clean β-Si3N4(10-10) surface, surface N atom (bonded to 3 Si, and to Al of the adsorbate; 0.1 Å below the adsorbate-free surface's top heavy atom) beside reacted AlMe3 (split into CH3Al (on N) and 2 × CH3 (on Si)), θ = 0.76 nm⁻² | HSE06 ΔSCF on r²SCAN+rVV10 geometries (remark: its lab check passed, but had no case like this; other products may be lower) | binding energy E_b of the nitrogen 1s level with respect to the vacuum level of the surface without adsorbates (calibrated to one measured line): 404.28 eV | ΔBE(N 1s) vs. the substrate peak: 0.69 eV
clean (001) face of HfO2 in the monoclinic phase, N atom (bonded to 2 C and Si) of intact adsorbed SiMe2(NMe2)2, θ = 0.95 nm⁻² | PBEsol ΔSCF on r²SCAN+rVV10 geometries (remark: its lab check passed, but had no case like this; the surface is metastable, as it has a lower form; a bond of the surface opens) | binding energy E_b of the nitrogen 1s level with respect to the vacuum level of the surface without adsorbates (calibrated to one measured line): 404.23 eV